First-principles data

[GGA-PBEsol] cubic potassium trifluorozincate: computed band gap = 3.7 eV